First-principles data

With r2SCAN meta-GGA, we obtain for the (131) surface of HfTa2N4 (Cmcm) an E_surf of 1.82 J m⁻².
Calculations on the BaBeGeO₄ (10-10) surface (P31c) with r2SCAN meta-GGA yield an E_surf of 0.90 J m⁻².
With r2SCAN meta-GGA, we obtain for the LaPtGa₆ (102) surface (P4/mmm) an E_surf of 0.95 J m⁻².
With r2SCAN meta-GGA, we obtain for the Zr₂NbSi₂ (210) surface (P4/mbm) an E_surf of 2.50 J m⁻².
Calculations on the K₃BiO (001) surface (Cm) with r2SCAN+rVV10 (remark: may be polar) yield an E_surf of 0.31 J m⁻².
With r2SCAN+rVV10, we obtain for the Ba₃Sn(PF₆)₈ (110) surface (Cm) an E_surf of 0.18 J m⁻².
Calculations on the WAlGe (10-11) surface (P3₂12) with r2SCAN meta-GGA yield an E_surf of 2.01 J m⁻².
Calculations on the SrHf₂O₅ (010) surface (Amm2) with r2SCAN meta-GGA yield an E_surf of 0.96 J m⁻².
With r2SCAN meta-GGA, we obtain for the SrAl₂ThO₆ (310) surface (I4/mmm) (remark: may be polar) an E_surf of 1.84 J m⁻².
With r2SCAN meta-GGA, we obtain for the (102) surface of KLiCe2O5 (I4/mcm) an E_surf of 0.71 J m⁻².
With r2SCAN meta-GGA, we obtain for the KNaTlGaF₆ (101) surface (P4₂/mmc) an E_surf of 0.47 J m⁻².
With r2SCAN meta-GGA, we obtain for the ScNi₄Sn (211) surface (F-43m) (non-spin-polarized) an E_surf of 1.82 J m⁻².
Calculations on the CaPt₂Ga₂ (001) surface (I4/mmm) with r2SCAN meta-GGA yield an E_surf of 1.08 J m⁻².
With r2SCAN+rVV10, we obtain for the InGa₃S₅ (21-31) surface (R32) (remark: perhaps lowered by a distortion) an E_surf of 0.40 J m⁻².
Calculations on the SrCa₂SnTe₄ (011) surface (Fmm2) with r2SCAN meta-GGA yield an E_surf of 0.30 J m⁻².
Calculations on the Ac₃O₄ (01-13) surface (P-3m1) with r2SCAN meta-GGA yield an E_surf of 0.62 J m⁻².
With r2SCAN meta-GGA, we obtain for the LiMnPd₁₄S₁₆ (10-1) surface (Cm) (remark: may be polar) an E_surf of 0.93 J m⁻².
With r2SCAN meta-GGA, we obtain for the MgZnAl₂O₅ (01-11) surface (P3m1) an E_surf of 1.35 J m⁻².
Calculations on the Cs₆NaPb₅Br₁₈ (-212) surface (P-1) with r2SCAN+rVV10 yield an E_surf of 0.26 J m⁻².
Calculations on the Dy₄Mg₇Ge₆ (11-2) surface (C2/m) with r2SCAN meta-GGA yield an E_surf of 1.00 J m⁻².
With r2SCAN+rVV10, we obtain for the Rb₅Ce₂GdS₈ (261) surface (C2/m) an E_surf of 0.43 J m⁻².
Calculations on the (100) surface of K2AgBi (Cmcm) with r2SCAN+rVV10 yield an E_surf of 0.30 J m⁻².
Calculations on the Li₃VO₄ (101) surface (I-42m) with r2SCAN meta-GGA yield an E_surf of 0.82 J m⁻².
With r2SCAN meta-GGA, we obtain for the Cu₂ZnHfTe₄ (112) surface (I-4) (remark: may be polar) an E_surf of 0.31 J m⁻².
Calculations on the (100) surface of MgBePtO4 (Pnma) with r2SCAN meta-GGA yield an E_surf of 1.39 J m⁻².
Calculations on the CaTiO₃ (02-21) surface (R3c) with r2SCAN meta-GGA yield an E_surf of 1.33 J m⁻².
With r2SCAN meta-GGA, we obtain for the Cd₂₁PtSe₂₂ (210) surface (P-1) an E_surf of 0.38 J m⁻².
Calculations on the Tl(OH)F₂·H₂O (20-1) surface (Cm) with r2SCAN+rVV10 yield an E_surf of 0.51 J m⁻².
Calculations on the PtTe₆ (3-1-21) surface (R-3) with r2SCAN+rVV10 yield an E_surf of 0.39 J m⁻².
With r2SCAN meta-GGA, we obtain for the LiMnSe₂ (001) surface (I-42d) an E_surf of 0.37 J m⁻².
With r2SCAN meta-GGA, we obtain for the (111) surface of Co3Sn7 (Im-3m) (no spin) an E_surf of 0.64 J m⁻².
Calculations on the (01-12) surface of T2-MgAl2C2 (P-3m1) with r2SCAN meta-GGA yield an E_surf of 1.75 J m⁻².